| formula | symmetry | method | volume [Å³ per atom] |
|---|---|---|---|
| KVO₂(SO₄)·3H₂O | P2₁ | r2SCAN | 10 |
| AlZn₂CuSe₄ | I4̄2m | r2SCAN | 22 |